Formula, Symmetry, Case, Method, Remark, Result
Al2MoO6, P-31m, -, HSE06+BSE, -, binding energy of the first direct exciton 0.840 eV; first bright exciton energy EX 2.708 eV; refractive index at 589 nm including excitonic effects 2.649
C2H12F6N6Ti, C2/m, -1.2% biaxial strain in the (001) plane, G0W0+BSE, -, binding energy of the first direct exciton 1.467 eV; refractive index at 589 nm including excitonic effects 1.480
C4H5N3O2, P1, -1% uniaxial strain along [010], HSE06+BSE, -, binding energy of the first direct exciton 2.661 eV; first bright exciton energy EX 2.267 eV
C3H5P3O8, Cmc21, -, G0W0+BSE, -, binding energy of the first direct exciton 3.195 eV; first bright exciton energy EX 6.491 eV; refractive index at 589 nm including excitonic effects 1.640
K3LuH2F4, C2/m, -, HSE06+BSE, doubtful, binding energy of the first direct exciton 2.159 eV; first bright exciton energy EX 3.426 eV; refractive index at 589 nm including excitonic effects 1.675
LaAlP2O6, R-3m, -, G0W0+BSE, doubtful, binding energy of the first direct exciton 1.288 eV; first bright exciton energy EX 4.555 eV; refractive index at 589 nm including excitonic effects 2.051
GeF4, I-43m, at 2 GPa, HSE06+BSE, -, binding energy of the first direct exciton 3.094 eV; first bright exciton energy EX 5.765 eV; strong-absorption edge at α = 10 × 10⁴ cm⁻¹ 5.553 eV; reflectivity R(λ = 589 nm) 3.649 %; 589 nm refractive index 1.472
ThNF, R-3m, -, HSE06+BSE, doubtful, binding energy of the first direct exciton 0.523 eV; refractive index at 589 nm including excitonic effects 2.352